With r2SCAN+rVV10, we obtain for C10H7ClN4 (space group P-1, #2) a chlorine electric field gradient (Vzz) of 33.7 ×10²¹ V/m², an electric field gradient asymmetry η at the chlorine nucleus of 0.14, an absolute value of the nuclear quadrupole coupling constant of chlorine of 66.5 MHz and a highest nuclear quadrupole resonance frequency of chlorine of 33.3 MHz.

Calculations on Mg2In2Sn (space group C2/c) with r²SCAN yield a partial DOS of In 5s states at EF per eV and In atom of 0.11, a partial DOS of In 5p states at EF per eV and In atom of 0.47, a partial DOS of Sn 5s states at EF per eV and Sn atom of 0.079 and a partial DOS of Sn 5p states at EF per eV and Sn atom of 0.36.

Calculations on intermetallic CaIn6 (space group P4/nbm, #125) with r²SCAN yield a worst-axis ρ0λ of 29.1 ×10⁻¹⁶ Ω m².

With r²SCAN, we obtain for MoSb2Se (space group P21/c, #14) a total DOS at the Fermi energy calculated with SOC of 0.23 per eV per atom.